DFT results

- TbNi2B2 (C2/c): r²SCAN stiffness matrix element C46 -18.6 GPa
- NbK5O5 (C2/c): r²SCAN atomic volume 18.5 A^3/atom
- GdLiS2 (R-3m): r²SCAN average electron effective mass 0.57 mₑ
- Mg2Rh2Al (P4/mbm): r²SCAN resistivity–mean free path product along the worst axis 43.2 ×10⁻¹⁶ Ω m²